Calculated properties

When InP3O9 (space group #9) is calculated with r²SCAN+rVV10, the mass per unit volume is 3.47 g/cm3, the signed distance to the hull of all other phases (positive above) is -63 meV atom⁻¹ and the cohesion energy is 5.27 eV per atom. Experimentally, InP3O9 (Cc) has a density of 3.44 g/cm³ (monoclinic, calculated from lattice parameters).

When La8Ir24AuAl15 (space group Cmm2) is calculated with r²SCAN, the mass per unit volume is 12.41 g/cm3, the signed distance to the hull of all other phases (positive above) is 87 meV atom⁻¹, the cohesion energy is 6.27 eV per atom and the Fermi-level density of states is 0.56 per eV per atom.

We ran r²SCAN on VFe2Be (space group #225) and found that its mass per unit volume is 6.99 g/cm3, its signed distance to the hull of all other phases (positive above) is 131 meV atom⁻¹, its cohesion energy is 4.49 eV per atom and its Fermi-level density of states is 0.71 per eV per atom.

When Mn2Fe3Ga3 (space group #12) is calculated with r²SCAN, the mass per unit volume is 7.68 g/cm3, the cohesion energy is 3.75 eV per atom and the Fermi-level density of states is 0.455 per eV per atom.